Computed values

Compound  Case  Functional  Remark  Result
amorphous In-Ga-Zn oxide (In:Ga:Zn = 4:1:1)  O atom (bonded to 1 In and 2 Zn at 1.82 to 2.06 Å), defect-free, quenched sample 2  HSE06 on r²SCAN geometries  such values missed their lab check; a learned potential made the glass  quadrupole coupling C_Q of ¹⁷O 3.92 MHz
zinc blende gallium monoarsenide  Li interstitial, charge state +1, free-carrier scattering neglected  HSE06 (partly with r²SCAN force constants) + T-matrix and Boltzmann transport  the same calculation in r2SCAN missed its lab check on dopants that give free carriers; the defect's scattering is probably a little low  lattice thermal conductivity at 300 K (1e17 defects/cm³) 46.2 W/(m K); lattice thermal conductivity at 300 K (1e18 defects/cm³) 46.1 W/(m K); lattice thermal conductivity at 300 K (1e19 defects/cm³) 45.0 W/(m K); lattice thermal conductivity at 300 K (1e20 defects/cm³) 38.7 W/(m K); lattice thermal conductivity at 300 K (1e21 defects/cm³) 24.3 W/(m K)